We ran DFT (r2SCAN) on an O atom (bonded to 1 In, 1 Ga and 1 Zn; 3.29 Å from the defect) at an O vacancy holding one H (charge -1; as H on metal; the missing O was bonded to 2 In and 2 Zn; nearest metals Zn at 1.9 Å, In at 2.0 Å, In at 2.5 Å, Zn at 2.8 Å and In at 3.5 Å) in non-crystalline InGaZnO4 formed by cooling at 270 kelvin per picosecond (remark: not checked against measurements; a learned potential made the glass; metals trap two of the electrons, and in HSE06 such forms are almost never as stable as charge +1; includes a lasting rearrangement of the glass; without the cell's charged background, about 0.2 eV higher per unit of positive charge; with the core hole its sign may differ) and found that its initial-state O 1s binding-energy shift (relative to its element's mean in the defect-free film) is -0.21 eV and its initial-state O 1s binding-energy shift (relative to the same atom without the defect) is -0.19 eV.